Calculated properties

DFT-PBEsol run on GaCo2Lu2 in Immm, #71 finished: incompressibility = 118 GPa
DFT-r2SCAN run on ZrTa2SnC2 in P-6m2 finished: incompressibility = 151 GPa